Simulation summary

When a single Fe adatom at an A step (with a square microfacet) of Pd(111) is calculated with transition-state theory on r2SCAN+rVV10 with PBEsol's prefactor (remark: this method missed its lab check on barriers; the adatom is metastable, as it's lower once it enters or rearranges the surface; the slab's magnetism may be an artefact), the rate per path of descending the step by a hop (25 °C) is 0.29 s⁻¹, the rate per path of descending the step by a hop (100 °C) is 120 s⁻¹, the rate per path of descending the step by a hop (250 °C) is 110000 s⁻¹ and the rate per path of descending the step by a hop (400 °C) is 5.1e+06 s⁻¹.
When an isolated Ni adatom at a close-packed step edge of Pt(100) is calculated with transition-state theory on PBEsol with r2SCAN+rVV10's prefactor (remark: the same calculation in r2SCAN+rVV10 missed its lab check on barriers), the rate per path of descending the step by a hop (25 °C) is 6.9e-08 s⁻¹, the rate per path of descending the step by a hop (100 °C) is 0.00065 s⁻¹, the rate per path of descending the step by a hop (250 °C) is 22 s⁻¹ and the rate per path of descending the step by a hop (400 °C) is 7100 s⁻¹.
We ran transition-state theory on r2SCAN+rVV10 with PBEsol's prefactor on an isolated Fe atom adsorbed at the B-type ledge of Ti(0001) (triangular microfacet geometry) (remark: this method missed its lab check on barriers; the adatom is metastable, as it's lower once it enters or rearranges the surface; functionals disagree on its spin) and found that its rate per path of descending the step by a hop (25 °C) is 3.9e-11 s⁻¹, its rate per path of descending the step by a hop (100 °C) is 1.5e-06 s⁻¹, its rate per path of descending the step by a hop (250 °C) is 0.26 s⁻¹ and its rate per path of descending the step by a hop (400 °C) is 200 s⁻¹.
We ran transition-state theory on RPBE with r2SCAN+rVV10's prefactor on a lone Zr adatom at a square-microfaceted A step on Ir(111) (remark: the same calculation in r2SCAN+rVV10 missed its lab check on barriers) and found that its rate per path of descending the step by a hop (25 °C) is 0.41 s⁻¹, its rate per path of descending the step by a hop (100 °C) is 150 s⁻¹, its rate per path of descending the step by a hop (250 °C) is 130000 s⁻¹ and its rate per path of descending the step by a hop (400 °C) is 5.4e+06 s⁻¹.